First-principles data

* gaseous HfF2(OH), name: difluoro(hydroxo)hafnium: ωB97M-V//ωB97X-D3(BJ) Hf 5d share of the orbital emptied by vertical ionization 50 %, Hf 6s share of the orbital emptied by vertical ionization 44 %, share of the orbital emptied by vertical ionization that lies outside the free atoms' occupied shells 6 %, root-mean-square radius of the orbital emptied by vertical ionization 1.6 Å
* gaseous Hf(OMe), name: methoxohafnium: ωB97M-V//ωB97X-D3(BJ) (remark: spin-contaminated) Hf 5d share of the orbital emptied by vertical ionization 90 %, share of the orbital emptied by vertical ionization that lies outside the free atoms' occupied shells 10 %, root-mean-square radius of the orbital emptied by vertical ionization 1.4 Å